Compound  Theory  Remark  ΔE_rxn (species adsorbed separately) [eV]
reaction Ru(CH3)(Cp)* → Ru(Cp)* + CH3* on Ru(0001)  rev-vdW-DF2  this method puts whole depositions too far uphill  -0.47